Simulation summary

When antipolar orthorhombic (Pbca) Hf0.5Zr0.5O2 with Er on 6.25% of the cation sites and compensating vacancies on 1.56% of the O sites (clamped to the polar phase's (001) plane at 0% biaxial strain, in its own lowest orientation, one quasi-random Hf15Zr15Er2O63 cell) is calculated with r2SCAN+rVV10, the Bader charge of Er (average) is 2.20 e, the Bader charge of Hf (average) is 2.73 e, the Bader charge of Zr (average) is 2.69 e and the Bader charge of O (average) is -1.36 e.